Calculated properties

At the r2SCAN meta-GGA level, BaCo2N2 (space group I4/mcm, tetragonal) shows a mean Bader basin volume V_Bader of Ba of 26.2 Å³, a mean Bader basin volume V_Bader of Co of 14.3 Å³ and a mean Bader basin volume V_Bader of N of 13.7 Å³. At the r2SCAN+rVV10 level, CsNaMg2Bi2 (space group P4mm, tetragonal) shows an effective hole mass parallel to the ab plane of 0.34 m0 and a mh* (∥ c) of 4.2 m0. At the r2SCAN meta-GGA level, PaTiO4 (space group P2/c, monoclinic) shows a m* of holes at 10° from the normal to (100) of 15 m0 and a hole effective mass mh* at 10° from [001] of 44 m0. According to r2SCAN meta-GGA, Er2Ti2O7 (space group Fd-3m) has an electron DOS mass mde of 2.2 m0, an effective density of states in the conduction band at 300 K of 8.3e+19 per cm³, an energy of the next conduction band above the lowest one of 0.00 eV, a hole effective mass of 1.3 m0, a valence band DOS mass of 5.2 m0 and a VB effective density of states at 300 K of 3e+20 per cm³. At the r2SCAN meta-GGA level, CsMg2P3O10 (space group Pbcn, orthorhombic) shows a B/G of 2.43, a longitudinal speed of sound of 5.30 km/s, a transverse speed of sound of 2.73 km/s, a mean sound velocity vm of 3.06 km/s, a ΘD of 371 K and a minimum lattice thermal conductivity of 0.99 W/(m K). At the r2SCAN meta-GGA level, Mg8IrCu2 (space group C2/m) shows a distance between the nearest magnesium and copper atoms of 2.66 angstrom and a distance between the nearest magnesium and iridium atoms of 2.67 angstrom. According to r2SCAN+U+rVV10, chromium(III) chloride (space group C2/m, monoclinic) has a ΘCW of 60 K. In experiments on CrCl3 (phase not stated), the Curie-Weiss temperature is 31 K (Curie-Weiss fit above about 100 K). At the r2SCAN meta-GGA level, SrCa3Si4 (space group Pmm2, orthorhombic) shows a mean Bader basin volume V_Bader of Sr of 20.4 Å³, a mean Bader basin volume V_Bader of Ca of 15.4 Å³ and a mean Bader basin volume V_Bader of Si of 32.9 Å³. According to r2SCAN meta-GGA, InGa2 (space group Cmmm, orthorhombic) has a real part of the dielectric function at 633 nm of -51 and an imaginary dielectric function ε2(633 nm) of 21. At the r2SCAN+rVV10 level, In2SiS3 (space group P-1, triclinic) shows an effective hole mass 21° away from the [1−1−1] direction of 0.46 m0, an effective hole mass 12° away from the [11−1] direction of 0.68 m0 and an effective hole mass 24° away from the [111] direction of 2.5 m0. At the r2SCAN+rVV10 level, BaCuSbSe3 (space group P2_1/m, monoclinic) shows an E_hull of 47 meV atom⁻¹, a cohesive energy (E_coh) of 3.83 eV/atom, a ρ of 5.76 g/cc and a formation energy with SOC of -0.947 eV/atom. According to r2SCAN meta-GGA, Nb3VMn8 (space group P1, triclinic) has a density of states at the Fermi level of 0.81 per eV per atom.